DFT results

Formula  Symmetry  Functional  Result
Ag2Nb2WO8F2  Aem2  r2SCAN+rVV10  density 6.81 g/cm³; cohesive energy 5.80 eV/atom
Bi2Mg6O9  Aem2, orthorhombic  r2SCAN+U  density 5.94 g/cm³
neodymium tantalate  C2/c, monoclinic  r2SCAN meta-GGA  density 8.11 g/cm³; energy above competing phases -61 meV/atom
LiZn4Ga  P21/m, monoclinic  r2SCAN+rVV10  shear modulus 31 GPa; Young's modulus 81 GPa